DFT results

We ran r2SCAN molecular dynamics on the recoil ejection of Cl from the surface of initially bare cubic TaN(100), then modified (N replaced by 3 Cl: 2.6 per nm²) (kick along the outward normal to the Cl atom, which has 1 Cl-Ta bond to the surface and is outermost, 0.77 nm² cell at 0 K) (remark: not checked against measurements; r2SCAN probably overstates the slab's magnetism) and found that its outward kinetic energy of escaped chlorine (estimated, 4.493 eV recoil) is 0.16 eV and its outward kinetic energy of escaped chlorine (estimated, 6.445 eV recoil) is 2.06 eV.
When the recoil ejection of Cl from the surface of rearranged form of bare monoclinic HfO2(001), then modified (added HCl: 0.9 per nm²) (1.06 nm² slab at 0 K, Cl launched along the outward normal from 0.86 Å below the top atom, 2 bonds to substrate Hf) is calculated with r2SCAN molecular dynamics (remark: not checked against measurements; the fragment may still share charge with the slab where its flight was stopped), the outward kinetic energy of escaped chlorine (estimated, 6.909 eV recoil) is 0.05 eV.